DFT results

Sc4RuCo (space group I422) / GGA-PBEsol / mean atomic volume 18.6 Å^3/atom
ScAuCd (space group P4/mmm) / r²SCAN / mean atomic volume 19.6 Å^3/atom
Mg2LiY (space group P4/mmm), 1/1 SL / HSE06 / mean atomic volume 24.4 Å^3/atom
Mg2Ag2AsP (space group P4mm), 1/1 SL / HSE06 / mean atomic volume 18.4 Å^3/atom
NiPtGe4 (space group P2/m), 1/1 SL / r²SCAN / mean atomic volume 16.5 Å^3/atom
MoCoNi2 (space group P4/mmm) / GGA-PBEsol / mean atomic volume 11.4 Å^3/atom
WPd2Au (space group R-3m) / GGA-PBEsol / mean atomic volume 15.4 Å^3/atom
CrMoAs4 (space group P-6m2), 1/1 SL / GGA-PBEsol / mean atomic volume 17.7 Å^3/atom